r²SCAN+U predicts that La9Ni5O19 (Fmm2) has a bulk modulus K of 132 GPa.

r2SCAN meta-GGA predicts that SrNb2 (Fd-3m) has a volume per atom of 25.0 A^3/atom.

r²SCAN+U predicts that monoclinic Cu2NiCl6 (C2/m, No. 12) has a bulk modulus K of 16 GPa.

r²SCAN+rVV10 predicts that the (110) surface of BiHfCl7 (Pmc21) has a surface energy of 0.10 J/m^2.

r²SCAN+U+rVV10 predicts that orthorhombic MnRhO2(SeO3) (P2_12_12_1, No. 19) has a density ρ of 5.84 g cm⁻³ and an energy relative to competing phases of 29 meV per atom.

r2SCAN meta-GGA gives orthorhombic LiTa3N4 (Pnnm, No. 58) a bulk modulus K of 290 GPa.

r2SCAN meta-GGA gives a (111) slab of cubic V6InGa (Pm-3, No. 200) a surface energy of 2.17 J/m^2.

r²SCAN+rVV10 predicts that orthorhombic Y2MoO7 (P2_12_12, No. 18) has a density ρ of 4.85 g cm⁻³, an energy relative to competing phases of 53 meV per atom and a cohesive energy of 6.35 eV atom⁻¹.